Calculated properties

- gaseous Ru(EtCp)Me(CO)2⁺, doublet, cation of: dicarbonyl(ethylcyclopentadienyl)(methyl)ruthenium: ωB97X-D3(BJ) ZPE 5.384 eV
- gaseous IrF2Cl, name: chlorodifluoroiridium: PBE0-D3(BJ)//ωB97X-D3(BJ) (remark: not checked against measurements; a ground state's spin is unsure) AIE 10.30 eV, adiabatic electron affinity EA_ad 2.98 eV, vertical electron detachment energy of the anion 3.27 eV
- B-doped wurtzite GaN with B on 16.7% of cation sites, no applied stress, one quasirandom Ga₄₀B₈N₄₈ supercell, single-domain homogeneous reversal by way of the h-BN-type structure: HSE06 on r2SCAN+rVV10 geometries (remark: not checked against measurements) switching barrier Eb 387.2 meV per formula unit
- amorphous indium gallium zinc oxide with an atomic ratio of In:Ga:Zn = 5:1:3, O atom (bonded to 2 In and 2 Zn; 3.70 Å from the defect) at an O vacancy holding one H (charge +1; as H on metal; the missing O was bonded to 2 In, 1 Ga and 1 Zn; nearest metals In at 2.0 Å, In at 2.2 Å, Zn at 2.5 Å, Ga at 2.8 Å and Zn at 3.6 Å): DFT (r2SCAN) (remark: such values missed their lab check; a learned potential made the glass; the structure isn't a minimum in HSE06; the sign means little, as η is near 1) ¹⁷O quadrupole coupling constant (C_Q) -2.34 MHz, quadrupolar asymmetry 0.94
- corundum (Al₂O₃), C atom occupying an O lattice site (C_O), charge 0, spin 1, about C2 symmetry, nucleus: O with 4 Al at 1.85 to 1.98 Å, 2.8 Å from the atom with the most spin, mean of 2 alike: PBEsol on HSE06 geometries ¹⁷O Fermi contact term -5.86 MHz, A_dip(¹⁷O) (A∥ = A_iso + 2A_dip) -3.29 MHz, ¹⁷O NQCC 2.15 MHz, net unpaired spin inside the atomic Voronoi polyhedron 0.039 electrons
- HfO₂ (monoclinic, (001) orientation) on SiO₂ (amorphous), O atom (bonded to 1 Si at 1.61 Å and 2 Hf at 2.25 to 2.31 Å; 4.6 Å from the defect's centre; 0.2 Å into the monoclinic HfO2 from the interface) at an O vacancy with 2 La in place of 2 Hf beside it (charge -1; spin moment 1 μB; 0.9 Å into the monoclinic HfO2 from the interface) in a stack: hybrid DFT (HSE06) (remark: one small model of the interface; includes a wider rearrangement of the stack) oxygen partial atomic charge (IAO scheme, ground state) -0.89 e
- B-Ta₂O₅, Nb atom occupying a Ta lattice site (Nb_Ta), chemical potentials referenced to the elemental phases: rev-vdW-DF2 with HSE06 band edges (remark: not checked against measurements) formation energy (EF = Eg/2) 0.65 eV, defect charge state q (EF at midgap) 0.00 e
- gaseous CdCl2 in the saturated vapor over solid CdCl2, layered structure, space group R-3m, 1 formula unit per primitive cell: rev-vdW-DF2 (remark: this method missed its lab check on differences between like compounds; melting and decomposition are ignored; this functional's sublimation energies depend on the pseudopotentials) yi at T_sat(1 Torr) 1
- amorphous In-Ga-O with In:Ga = 1:2, In atom (neighbours O at 2.06, 2.07, 2.09, 2.33 and 2.40 Å; nearest metal Ga at 3.06 Å; 2.02 Å from the defect) at an O vacancy (charge +1; the missing O was bonded to 1 In and 2 Ga; nearest metals Ga at 1.8 Å, Ga at 1.9 Å, In at 2.0 Å, Ga at 3.0 Å and Ga at 3.3 Å): HSE06 on r2SCAN geometries (remark: a learned potential made the glass; this form is never the stable one in HSE06) integrated s spin density within the atom's PAW sphere 0.031 electrons, l = 1 projected spin population in the atom's PAW augmentation sphere 0.017 electrons, d contribution to the atomic spin moment inside the PAW sphere 0.006 electrons
- aqueous reaction with reactants H₂O and SiH(GeH₃)₃ and products Si(OH)(GeH₃)₃ and H₂, 1 M in pure H2O, no dissociation, no explicit solvent waters: DLPNO-CCSD(T)/CBS//B3LYP-D4 plus ωB97M-V/SMD solvation (remark: checked against only a few measurements) ΔG of reaction (25 °C) -37.6 kJ mol⁻¹
- polar Pca2₁ phase of HfO₂ with 6.25 cat.% Ti, (001)-oriented film, ε = +2% (biaxial), one Hf₃₀Ti₂O₆₄ special quasirandom structure, monodomain, x1 along the long cell axis, x3 along P referenced to fluorite: DFT-PBEsol (remark: not checked against measurements) piezoelectric strain coefficient d33,f of a clamped thin film, normal to the film plane -6.21 pm/V
- CH₃CHNCH₃* on Al/Ni-terminated NiAl(110): RPBE//rev-vdW-DF2 (remark: the same calculation in rev-vdW-DF2 missed its lab check) adsorption energy E_ads (negative = bound) -0.24 eV, E_form (ref. CH₄(g), NH₃(g), H₂(g)) 3.56 eV
- otherwise H-covered 4H-SiC(11-20), reaction H(g) + Cl* → HCl(g) (abstraction by a radical) at a surface Si atom, a neighbouring C bears H, 1.07 nm² cell: transition-state theory on ωB97M-V//r2SCAN+rVV10 with a CCSD(T) cluster correction (remark: r2SCAN+rVV10 missed its lab check on barriers) log10(rate/s⁻¹) per free site from the gas at 1 Torr, 1100 °C 2.5, log10(rate/s⁻¹) per free site from the gas at 1 Torr, 1350 °C 3.0, log10(rate/s⁻¹) per free site from the gas at 1 Torr, 1600 °C 3.4
- O vacancy with added F near the interface of orthorhombic Hf0.5Zr0.5O2(100) on amorphous SiO2, d = 0.3 Å from interface 1, in the o-Hf₀.₅Zr₀.₅O₂ region: hybrid DFT (HSE06) (remark: one site in one model; shallow levels aren't counted) stable charge across the gap of orthorhombic Hf0.5Zr0.5O2 1 e
- amorphous Si₃N₄ with areal densities of 4.3 × 10¹⁴ NH₂/cm² and 4.3 × 10¹⁴ NH/cm², C atom (bonded to 3 H and N; C-N 1.48 Å; one of 7 alike) of intact adsorbed Hf(NMe2)4, θ = 0.86 nm⁻²: r2SCAN ΔSCF on r2SCAN+rVV10 geometries (remark: not checked against measurements; one small patch, and a learned potential made the glass; the surface is metastable, as it has a lower form; a bond of the surface opens) ΔEB(C 1s) vs. C bonded to 3 H and 1 N in Hf(NMe2)4(g) -1.11 eV, initial-state (IS) shift of the C 1s core-electron binding energy from that of C attached to 3 H and N in gaseous Hf[N(CH₃)₂]₄ 0.07 eV, final-state (FS) term of the C 1s CLS vs. C coordinated by 3 H and N in a free TDMAH molecule -1.18 eV
- gaseous Ta(NtBu)(NEtMe)⁻, anion of: (tert-butylimido)(ethylmethylamido)tantalum: ωB97M-V//ωB97X-D3(BJ) spin multiplicity of the lowest electronic state 2
- LaPd₂Si₂ (I4/mmm, #139): DFT-PBEsol (remark: not checked against measurements) aa component of the squared intraband plasma frequency, (ħω_p,aa)² 19.5 eV², cc component of the squared intraband plasma frequency, (ħω_p,cc)² 38.2 eV²
- the reaction SiBrI* → SiBr* + I* on Si-terminated HfSi(210) (axes b < c < a): optB88-vdW//rev-vdW-DF2 (remark: not checked against measurements) ΔrE for separately adsorbed species -0.17 eV
- the second transition state in the aqueous cleavage of the Si-N bond of Si(CH2SiH3)(OH)2-NHSiH3 (a cluster model of SiCN) by OH⁻, 3 further explicit waters, etchant at 1 mol/L, associative path; at this point: Si-N breaks and H transfer: ωB97M-V/SMD//B3LYP-D4 Si–N(leaving group) Wiberg bond index 0.46, net atomic charge of the silicon centre from intrinsic atomic orbitals 1.73 e, IAO partial charge of the leaving nitrogen atom -1.06 e
- hydrogen-free a-SiOC containing 9 at.% carbon (Si₄₂C₁₀O₆₄ cell), reaction Si-O + NH3 → Si-NH2 + H-O of one molecule with one Si-O bond, mean value for 3 representative bonds: rev-vdW-DF2 on r2SCAN+rVV10 geometries (remark: barely checked against measurements; the glass is a bond-switching model; probably about 0.2 eV too low, to judge by coupled cluster on molecules; at some sites the attacked bond doesn't fully break) relative TS energy ΔETS (w.r.t. the gas-phase reactant and guest-free glass) 1.55 eV
- 180° wall between polar domains on the (112̄0) plane of wurtzite LiI, (11-20) armchair IDB, εxx = εyy = -3% with z ∥ c: DFT-PBEsol (remark: not checked against measurements) domain wall formation energy per unit area 36.4 mJ/m², ΔE‡ for a one-step displacement of the whole domain wall, per wall area 41.4 mJ/m², domain-to-domain polarization change, ΔP 49.8 μC cm⁻²
- model 3 of the SiO₂/Si(001) interface, Si atom (bonded to 2 O at 1.63 Å, 1 S at 2.12 Å and 1 Si at 2.31 Å; bonded to the added S; 0.1 Å into the Si from the interface) at a regular Si-Si bond with added S (charge 0; 1.5 Å into the Si from the interface) in a stack: HSE06 ΔSCF (remark: atoms' shifts narrowly missed their lab check; one small model of the interface; the frozen core made Si's shifts 12% too large in test molecules) Si 2p XPS chemical shift from the mean binding energy inside the defect-free silicon 2.38 eV
- clean RuAl(110) surface, C atom (bonded to 3 H and Al) of intact adsorbed AlMe2(OiPr), θ = 1.00 nm⁻²: r2SCAN+rVV10 (remark: at best metastable, as a reacted form is lower) shortest C–H bond 1.09 Å, longest C-H bond distance 1.10 Å, carbon–aluminum bond length 1.96 Å, vertical distance above the highest heavy atom of the adsorbate-free surface 3.7 Å
- CH3C(CH2)OH adsorbed on Al/Co-terminated CoAl(110): r2SCAN+rVV10//rev-vdW-DF2 (remark: the same calculation in rev-vdW-DF2 missed its lab check; the slab's lower magnetic state isn't used) adsorption energy E_ads (negative = bound) -1.88 eV, E_form (ref. CH₄(g), H₂O(g), H₂(g)) 1.85 eV